{"formula": "reaction SiH3CH3* → CH3* + SiH3* on Ni/Si-terminated NiSi(111) precovered with 1.9 Me-amd per nm²", "case": "1.54 nm² cell, Me-amd: N,N'-dimethylacetamidinate", "xc": "harmonic transition-state theory on optB88-vdW//rev-vdW-DF2", "remark": "the same calculation in rev-vdW-DF2 missed its lab check on clean surfaces' barriers; the layer rearranges into a higher form than its reference, and a lower one may exist; the barrier may be too high, as the path starts above the reactants' lowest state; the search may have missed a lower arrangement of the layer; only an estimate, as no saddle converged", "log10 of the reverse reaction rate per site in s⁻¹ at unit coverages and 300 °C": -9.9}
{"formula": "reaction MoCp2Cl2* + Si(CH3)3* → MoCp2Cl* + SiCl(CH3)3* on Mo(110)", "xc": "harmonic transition-state theory on optB88-vdW//rev-vdW-DF2", "remark": "the same calculation in rev-vdW-DF2 missed its lab check on barriers; an adsorbate's ring lies on the surface, and has nearly left its metal; the barrier may be far too high, as the path may not begin at the reactant's lowest pose", "log10 of the reverse reaction rate per site in s⁻¹ at unit coverages and 300 °C": -26.6}